Computed values

formula; symmetry; theory; enthalpy of mixing ΔH_mix from the Imma end members TaRu and TaOs [meV/atom]
intermetallic Ta2OsRu; C2; PET-MAD-S 1.6 (machine-learned potential); -6.544